DFT results

We ran DFT-r2SCAN on tetragonal ScSiGeTaO₈ (I-4m2) ((001) in-plane biaxial strain of +1.6%) and found that its hole mass (harmonic mean over directions) is 2.686 m_e, its energy relative to the unstrained cell is 5.939 meV/atom and its mean in-plane stress, positive in tension is 5.764 GPa.

We ran r2SCAN+D3(BJ) on TiPt2S2Se4 (Cm) (on the lattice of ZrPt2S2Se4) (remark: doubtful) and found that its hole mass (harmonic mean over directions) is 0.849 m_e.

When trigonal SrBa₂Te₃ (P-3m1) is calculated with DFT (LDA), the hole mass (harmonic mean over directions) is 0.350 m_e.

When orthorhombic Mg₅OSe₄ (Immm) is calculated with DFT-r2SCAN, the hole mass (harmonic mean over directions) is 0.501 m_e.

When monoclinic ordered CdS₀.₄Se₀.₂Te₀.₄ (Cm) is calculated with DFT-PBEsol (remark: doubtful), the hole mass (harmonic mean over directions) is 0.147 m_e.

We ran DFT (LDA) on orthorhombic C₂₆H₁₈N₄Ni (Cmc2₁) (remark: doubtful) and found that its hole mass (harmonic mean over directions) is 4.680 m_e.

We ran DFT-r2SCAN on rhombohedral InGaZnO₄ (R3m) ((10-10) in-plane biaxial strain of +1%) (remark: doubtful) and found that its hole mass (harmonic mean over directions) is 1.225 m_e.

We ran GLLB-SC on HfTi2S6 (C2/m) (on the lattice of HfZr2S6) and found that its hole mass (harmonic mean over directions) is 0.902 m_e.